Simulation summary

Crystal, Space group, System, Method, Remark, Result
Li atom dissolved interstitially in amorphous Mo2C, -, "starting positions at the largest voids, after relaxation, mean over sites", r2SCAN, not checked against measurements; a learned potential made the glass, solution energy referenced to bulk Li 0.53 eV
Gd-doped 180° (100) domain wall (Gd on the Zr site) in the polar orthorhombic Pca2_1 phase of ZrO2, -, "same tetragonal distortion in both domains, no polar-layer offset, q = -1, defect at nonpolar parent coordinates (0, 0, 0), 51 Å² of DW per defect", HSE06 on r2SCAN+rVV10 geometries, "not checked against measurements; uncorrected for its images' field, which can attract the wall", absolute energy difference between the two domains 0.003 eV
pristine NiAl(110), -, "ordered monolayer of the carboxylic acid C19H38O2 (R-COOH → RCOO* + ½ H2, R = octadecyl), 3.46 molecules per square nanometre, with 2 in the computational cell", rev-vdW-DF2, -, gauche defect count of the molecular tails 0 per cell; avg. no. of bonds to substrate 2 per molecule; mean bonding distance between oxygen in the molecule and aluminum in the surface 1.90 angstrom
a single Bi adatom on bare GaAs(110), -, -, transition-state theory on HSE06//r2SCAN+rVV10 with r2SCAN+rVV10's prefactor, the same calculation in r2SCAN+rVV10 missed its lab check on barriers, "k_hop,2 per path, second-easiest direction (T = 25 °C) 4.2e-08 s⁻¹; k_hop,2 per path, second-easiest direction (T = 100 °C) 0.00040 s⁻¹; k_hop,2 per path, second-easiest direction (T = 250 °C) 13 s⁻¹; k_hop,2 per path, second-easiest direction (T = 400 °C) 4400 s⁻¹"
a single Ge adatom on bare AlN(10-10), -, -, r2SCAN+rVV10, this method missed its lab check on barriers; assumes that the spin changes freely along the path, lowest hopping diffusion barrier 0.158 eV; second-lowest directional hopping barrier for surface diffusion 1.575 eV
silicon (100) surface in the 2×1 reconstruction with one chlorine atom bonded to each dimer atom, -, "C atom (bonded to 2 H and 2 C; one of 2 alike) of intact adsorbed BuNH2, adsorbed at an areal density of 0.85/nm²", HSE06 ΔSCF on r2SCAN+rVV10 geometries, not checked against measurements, "core-level C 1s binding-energy shift (relative to C bonded to 2 H and 2 C in gaseous BuNH2, a mean over 2 such atoms) 0.35 eV"
clean MgO(100) surface, -, "surface Mg atom (bonded to 5 O, and to F of the adsorbate; 0.1 Å above the adsorbate-free surface's top heavy atom) beside reacted NF3 (split into FN (on Mg and O) and 2 × F (on Mg)), adsorbed at an areal density of 0.71/nm²", HSE06 ΔSCF on r2SCAN+rVV10 geometries, "its lab check passed, but had no case like this; other products may be lower", Mg 2p3/2 core-level shift with respect to the substrate line 1.08 eV
gas-phase formation of MoBr3I and AlBrI2 from MoBr4 and AlI3 via ligand exchange, -, -, PBE0-D3(BJ)//ωB97X-D3(BJ), not checked against measurements, ΔH of reaction at 298 K -9.1 kJ/mol
Ni atom dissolved interstitially in amorphous Y2Si2O7, -, "q = +1, E_F = E_g/2 above the VBM, average of the lowest-energy sites of all cells", HSE06 on r2SCAN geometries, not checked against measurements; a learned potential made the glass, solution energy relative to a free nickel atom -2.82 eV
the aqueous cleavage of the Si-Si bond of SiH(SiH3)2-SiH3 (a cluster model of silicon) by F⁻, -, "6 further explicit waters, etchant at 1 mol/L, direct path with no adduct", PBE0-D3(BJ)/SMD//B3LYP-D4, "this method missed its lab check; no saddle was found, so a constrained structure stands in for it", free energy of activation for step 1 (Si-Si bond rupture with Si-F bond formation) relative to the separate reactants at 25 °C 121.0 kJ/mol
Ti-doped monoclinic Hf0.5Zr0.5O2 (P21/c) with 12.5% of cation sites substituted, -, "in-plane lattice fixed to the polar phase's (001) plane at -2% biaxial strain, most stable orientation of this phase, one Hf14Zr14Ti4O64 special quasirandom structure", LDA, not checked against measurements, calculated bandgap energy (counting any defect levels) 3.06 eV
Pca2_1 Hf0.5Zr0.5O2 (101) slab in vacuum (8 cation layers), -, "c-axis polarization, alternating hafnium and zirconium planes, HCl uptake of 1 per 37 Å² per side", r2SCAN+rVV10, not checked against measurements; it may have no barrier to the lower form; sensitive to the arrangement of H; only metastable, vacuum level on the side the polarization points toward minus that on the opposite side -1.93 eV
GaN(10-10) surface with one NH2 bonded to each topmost Ga atom and one H to each topmost N atom, -, "reaction N-Ga(NMe2)2* + NH3 → N-Ga(NH2)(NMe2)* + HNMe2 (co-reactant's ligand exchange; following N-H* + Ga(NMe2)3 → N-Ga(NMe2)2* + HNMe2; the grafted Ga is bonded to one NH and one NH2 of the surface), computational cell spanning 0.99 nm^2", r2SCAN+rVV10, -, "ΔE_ZPE for the forward barrier from the adsorbed state -0.12 eV; ΔZPE (separated reactants → transition state) -0.03 eV; ZPE correction to E_ads (before reaction) 0.09 eV; ΔE_ZPE of reaction, separated products minus separated reactants 0.09 eV"
aqueous cleavage of the Si-B bond of SiF3-BH3⁻ (a cluster model of boron-doped silicon) by water, -, "extra explicit H2O: 3, medium: pure water, mechanism: associative", r2SCAN-D4/SMD//B3LYP-D4, this method missed its lab check, free energy of the product complex with respect to the isolated reactants at 25 °C -46.2 kJ/mol
OsAl, Pm-3m, "unsupported Ø 1.21 nm nanowire with [110] axial orientation, made, modeled as a periodic Al18Os18 cell of 36 atoms", r2SCAN, -, fractional coordination loss 1 − ⟨Z⟩/Z_bulk of the ideal cut (neighbors within 3.12 Å) 22 %; fraction of atoms with CN < CN_bulk in the ideal bulk-truncated structure 67 %
a-Hf2Si2O5N2, -, "reaction Si-O + NH3 → Si-NH2 + H-O of one molecule with one Si-O bond, at one 1.61 Å bond picked for a low transition state, with the attacked Si bonded to 3 O and 1 N, and the leaving O to 1 Si and 1 Hf at an angle of 166° to the bond, at the transition state", r2SCAN+rVV10, a learned potential made the glass; other bonds change too; the highest of 2 saddles; the attacked bond doesn't fully break; a higher saddle may lie on the way, imag. freq. (rest of host fixed) 177 cm⁻¹; internuclear distance r between the attacked silicon and the leaving oxygen 1.69 angstrom; distance of the molecule's nitrogen atom from the attacked silicon atom 2.44 angstrom; separation of the migrating hydrogen from the molecule-derived nitrogen 3.41 angstrom; r(leaving O···transferred H) 0.99 angstrom
monoclinic Ga2O3, -, "nearest-neighbor Ge_Ga–Ca_Ga pair, charge +1, spin 1/2, on the Ga site with 4 O at a mean 1.84 Å and the Ga site with 6 O at a mean 2.00 Å, about C1 symmetry, nucleus: O with 3 Ga at 1.85 to 1.96 Å, 2.74 Å from the atom with the most spin", r2SCAN on HSE06 geometries, -, quadrupolar coupling constant χ of oxygen-17 6.34 MHz; N↑ − N↓ in the atom's Voronoi cell 0.061 electrons
zinc-blende ZnSe, F-43m, Pd_i, r2SCAN with HSE06 band edges, a lower state may be missing; a further charge may be stable, lowest charge state that is stable 0.00 e
[1-210] symmetric tilt grain boundary with (30-31) boundary plane in hcp Ru, -, "uniaxial tension normal to the boundary at 0 K, in-plane lattice fixed, 60-site bicrystal, narrowest width 2.7 Å, boundary spacing 12 Å, 450 eV plane-wave cutoff, strain relative to the clean bicrystal's length", r2SCAN, a lower structure of the boundary may exist; the cell's two boundaries interact, "most-stretched Ru–Ru bond length at peak stress 4.88 angstrom; radius of the largest empty sphere at the stress maximum, to the nearest atomic centre 2.7 angstrom; maximum sideways shift between adjacent atoms at the stress peak 0.8 angstrom"
ordered ZnSe0.25S0.75, P-43m, "Na_Zn, atomically ordered alloy", DD-RSH-CAM, a charge may not be stable; a lower state may be missing; this method missed its lab check, (+3/+1) level relative to the valence band maximum 0.22 eV; (+3/+1) level's depth below the conduction band minimum 3.49 eV
an extra Pt atom in hydrogenated amorphous silicon carbonitride (SiCN:H) with 39% H, -, mean over cells' lowest sites, r2SCAN+rVV10 on r2SCAN geometries, not checked against measurements; the glass is a bond-switching model, (+2/0) level relative to the valence band maximum 0.44 eV; (0/-1) level relative to the valence band maximum 3.03 eV
surface reaction CoCl2_ad → CoCl_ad + Cl_ad on Si-terminated CoSi2(111) in the presence of 5.4 coadsorbed Co per nm², -, periodic surface cell of 1.12 square nanometres, rev-vdW-DF2, this method puts whole depositions too far uphill, "reaction energy relative to isolated adsorbed species, without coadsorbate interactions 0.20 eV"
baddeleyite (ZrO2), -, "nearest-neighbor Ca_Zr–C_O pair, charge -1, spin 1/2, on the O site with 3 Zr at a mean 2.09 Å, about C1 symmetry, nucleus: Zr with 6 O at 2.05 to 2.31 Å and 1 C at 2.25 Å, 2.25 Å from the atom with the most spin", r2SCAN on HSE06 geometries, the isotropic part is numerically unsure by about 3 MHz; the isotropic part lacks core polarization; in a test radical the isotropic part was over 25% off the all-electron value, isotropic component of the ⁹¹Zr hyperfine tensor 13.6 MHz
amorphous phase of In-Ga-Zn-O with 3:2:1 cation stoichiometry, -, "In atom (bonded to 6 O at 2.10 to 2.34 Å), quenched sample no. 5, free of defects", HSE06 on r2SCAN geometries, "such values missed their lab check, which had only other elements; a learned potential made the glass", ¹¹⁵In nuclear quadrupole coupling constant (C_Q) 216 MHz